DFT results

monoclinic GeInN3Zn in #4 by r2SCAN meta-GGA => calculated direct gap Eg^dir 1.27 eV
Sc2MgGeP4 in Pm by r2SCAN+rVV10 => ΔHf -0.99 eV atom⁻¹
monoclinic CdFe2Te4 in #7 by r2SCAN meta-GGA => ρ 5.48 g/cc, energy above the lowest-energy combination of other phases 89 meV atom⁻¹, cohesive energy Ec 2.93 eV atom⁻¹
tetragonal Be12Nb in #139 by r2SCAN meta-GGA => bulk modulus B0 137 GPa; vs experiment: bulk modulus = 177 GPa (D2b)
rhombohedral SiTi8 in #155 by r2SCAN meta-GGA => calculated electronic band gap 0.00 eV
orthorhombic LaMoS3 in #62 by r2SCAN+rVV10 => ΔHf -1.67 eV atom⁻¹
Ta5CN4 in P-6m2, (10-11) surface by r2SCAN meta-GGA => surface formation energy 3.00 J/m^2
SiSO4 in C2 by r2SCAN+rVV10 => ΔHf -2.03 eV atom⁻¹
Hf5Ti2B2 in Pmmn by r2SCAN meta-GGA => ρ 10.82 g/cc, cohesive energy Ec 6.32 eV atom⁻¹, total DOS at the Fermi energy 0.54 per eV per atom
tetragonal Ir2MnSi in #139 by r2SCAN meta-GGA => largest atomic magnetic moment 3.67 μ_B, saturation magnetic polarisation Js 0.00 T, abs(P(EF)) 0.00 %, energy of the lowest non-ferromagnetic order relative to the ferromagnetic state -15 meV per magnetic atom
monoclinic Al3O6Sb in #11 by r2SCAN+rVV10 => volume 10.9 Å3/atom
Ga2C in P-1 by r2SCAN meta-GGA => net magnetic moment μ 0.00 μB per atom
cubic GePd2Sc in #225 by r2SCAN meta-GGA => ρ 8.58 g/cc, cohesive energy Ec 4.81 eV atom⁻¹, total DOS at the Fermi energy 0.43 per eV per atom
tetragonal O4OsTl in #141 by r2SCAN meta-GGA => ρ 6.77 g/cc, cohesive energy Ec 4.58 eV atom⁻¹
monoclinic LaNiO2 in #12 by r2SCAN+U => largest atomic magnetic moment 0.92 μ_B, saturation magnetic polarisation Js 0.00 T, energy of the lowest non-ferromagnetic order relative to the ferromagnetic state -3 meV per magnetic atom
ZnFe2F8 in P-4 by r2SCAN+U => max. AM spin splitting 0.20 eV, mean altermagnetic band splitting 0.043 eV, E(lowest non-altermagnetic order) − E(lowest altermagnetic order) 0.4 meV per magnetic atom